{"compound": "amorphous InGaZnO4 (a-InGaZnO4)", "system": "O atom (bonded to 2 In, 1 Ga and 1 Zn; to 1 In, 1 Ga and 2 Zn without the defect; 2.81 Å from the defect) at interstitial H (charge -1; as H on metal; nearest metals In at 1.9 Å, In at 1.9 Å, Ga at 2.8 Å, Ga at 2.8 Å and Zn at 3.2 Å)", "method": "r²SCAN", "remark": "not checked against measurements; a learned potential made the glass; usually not the lowest form at this charge; includes a lasting rearrangement of the glass; without the cell's charged background, about 0.2 eV higher per unit of positive charge; with the core hole its sign may differ", "initial-state O 1s core-level shift (CLS) from the mean O binding energy in the defect-free film [eV]": -0.20, "initial-state contribution to the O 1s binding energy shift, referenced to the same atom with no defect present [eV]": 0.06}